Task: estimate the DFT-PBE result for a (112̄0) slab of ordered Sn₀.₅Si₀.₅C (space group R3m) (film thickness 10.0 Å).
Answer: IP 4.98 eV

Task: estimate the PBE0 result for a sheet of tolbachite (CuCl2) (space group C2/m) (1 layer).
Answer: IP 8.37 eV

Task: estimate the DFT-PBE result for a (112̄0) slab of As2 Cd1 O6 (space group P3̄1m) (film thickness 4.9 Å).
Answer: IP 7.63 eV

Q: What does DFT-r2SCAN give for a (0001) slab of ilmenite-type LiNbO₃ (space group R3̄) (film thickness 14.2 Å)?
A: The IP is 7.01 eV.

Q: What does revPBE give for a sheet of MoW3S4Se4 (remark: doubtful)?
A: The IP is 5.65 eV.

Q: What does DFT-PBEsol give for a (112̄0) slab of ordered Mg₀.₇₅Zn₀.₂₅O (space group R3̄m) (film thickness 7.5 Å)?
A: The IP is 4.64 eV.

Task: estimate the DFT-HSE06 result for a (010) slab of In1 N3 Sc1 Y1 (space group Imm2) (film thickness 4.7 Å).
Answer: IP 4.35 eV

Q: What does DFT-r2SCAN give for a (010) slab of Br2 Cl1 Cs1 Ge1 (space group Cm) (film thickness 8.0 Å)?
A: The IP is 6.15 eV.

Task: estimate the DFT-PBE result for a (010) slab of O4 Si1 Ti1 (space group Cmmm) (film thickness 12.7 Å).
Answer: IP 7.65 eV

Q: What does DFT (LDA) give for a (0001) slab of β-Si₃N₄ (film thickness 7.3 Å)?
A: The IP is 5.96 eV.

Q: What does PBE+D3(BJ) give for a two-dimensional (2D) nanosheet of Ga1 Te1?
A: The IP is 5.29 eV.

Q: What does HSE03 give for a (112̄0) slab of Cu1 Sc1 Te2 (space group P3m1) (film thickness 8.5 Å)?
A: The IP is 5.30 eV.

Task: estimate the r²SCAN+D3(BJ) result for the (10-10) surface of wurtzite AlP (space group P63mc) (10.0 Å film).
Answer: IP 5.93 eV

Q: What does DFT-PBEsol give for a (001) slab of Cu2 F5 Li1 (space group Cmcm) (film thickness 4.9 Å)?
A: The IP is 7.43 eV.

Task: estimate the DFT-PBEsol result for a (001) slab of B1 Cs1 Se3 (space group P2₁/c) (film thickness 5.9 Å).
Answer: IP 4.58 eV

Task: estimate the DFT-PBEsol result for a neutral Se-on-Cd antisite (site 2 of 2) in a sheet of Cd2AsPSe6 (30-atom cell) (remark: doubtful).
Answer: IP 5.56 eV

Task: estimate the PBE+D3(BJ) result for the (101) surface of Bi2O2Se (space group I4/mmm) (7.4 Å film).
Answer: IP 4.66 eV
In experiments on Bi2O2Se (I4/mmm), the ionisation energy is 5.1 eV (n-type, valence band level).

Q: What does PBE+D3(BJ) give for a two-dimensional (2D) nanosheet of Mo2 S7 Se1 W2 (space group Pm) (2 ML) (remark: doubtful)?
A: The IP is 5.01 eV.

Q: What does PBE+D3(BJ) give for the (11-20) surface of BAlN2 (space group P3m1) (7.1 Å film)?
A: The IP is 4.94 eV.

Task: estimate the DFT-PBE result for the (100) surface of Ga4AlP5 (space group Imm2) (5.8 Å film).
Answer: IP 5.48 eV

Q: What does PBE+D4 give for the (11-20) surface of Ga3AlAs3Sb (space group P3m1) (6.2 Å film)?
A: The IP is 5.01 eV.

Task: estimate the DFT-PBE result for the (110) surface of HfZrO4 (space group I41/a) (5.4 Å film).
Answer: IP 5.48 eV

Q: What does HSE06@PBE give for a (010) slab of ordered Hg₀.₂₅Zn₀.₇₅S (space group Cm) (film thickness 3.9 Å)?
A: The IP is 6.98 eV.

Task: estimate the DFT (LDA) result for a (110) slab of zinc-blende Si₀.₅Sn₀.₅ (H-terminated 6.4 Å slab).
Answer: IP 4.69 eV

Q: What does HSE06@PBE give for a sheet of Sb4S3Se3 (space group Pmc21) (2 layers) (remark: doubtful)?
A: The IP is 5.51 eV.

Q: What does DFT-HSE06 give for Te substituting for Cl in a sheet of PbCl2 (7.14% Te) (remark: doubtful)?
A: The IP is 7.14 eV.

Q: What does PBE0@PBE give for a two-dimensional (2D) nanosheet of Ga2 In4 S3 Se3?
A: The IP is 6.89 eV.

Task: estimate the DFT (LDA) result for a two-dimensional (2D) nanosheet of ordered In₀.₅Ga₀.₅Te (space group P6₃mc) (2 ML) (remark: doubtful).
Answer: IP 5.10 eV

Q: What does PBEsol+D3(BJ) give for a (100) slab of Bi1 Sb1 Se3 (space group Pnma) (film thickness 5.8 Å)?
A: The IP is 5.29 eV.

Q: What does r²SCAN+rVV10 give for a two-dimensional (2D) nanosheet of Bi1 Sb1 Sn1 Te4 (space group R3m) (2 ML) (remark: doubtful)?
A: The IP is 4.97 eV.

Task: estimate the PBE+D4 result for a two-dimensional (2D) nanosheet of Ga1 S1 (space group P6̄m2) (3 ML).
Answer: IP 5.80 eV
In experiments on Ga1 S1 (P63/mmc), the ionisation energy is 6.5 eV.

Task: estimate the DFT (LDA) result for the (11-20) surface of Sc3InN4 (space group R-3m) (6.5 Å film).
Answer: IP 4.15 eV